{"compound": "Cs1 O3 V1", "space_group": "Pbcm", "system": "on the r2SCAN structure", "method": "LC-ωPBE", "theoretical least direct gap [eV]": 10.35}
{"compound": "inverse spinel MgIn2S4", "space_group": "Imma", "system": "on the r2SCAN structure", "method": "QSGW", "theoretical least direct gap [eV]": 2.69}